Calculated properties

crystal, system, method, remark, lower limit of log10 of the uptake-rate ratio Cu(111)/HfO₂ at 150 °C, lower limit of log10 of the uptake-rate ratio Cu(111)/HfO₂ at 250 °C, lower limit of log10 of the uptake-rate ratio Cu(111)/HfO₂ at 350 °C, upper limit of log10 of the uptake rate on Cu(111) over that on HfO₂ at 150 °C, upper limit of log10 of the uptake rate on Cu(111) over that on HfO₂ at 250 °C, upper limit of log10 of the uptake rate on Cu(111) over that on HfO₂ at 350 °C
clean Cu(111) vs. amorphous HfO₂ with 6.7 OH/nm², "initial uptake of bis(cyclopentadienyl)dimethylhafnium with no inhibitor, p_precursor = 10 Pa", transition-state theory on r²SCAN+rVV10 (no better than guessing on published processes), "this method missed its lab check on sticking probabilities; first steps on ideal surfaces, not a film's selectivity; one patch of a glass that a learned potential made; the limits are for a further step that takes 1 s or no time; this approach missed its lab check on selectivity; uptake on Cu(111) may be too high", -5.5, -5.7, -4.6, -0.8, -0.5, -0.3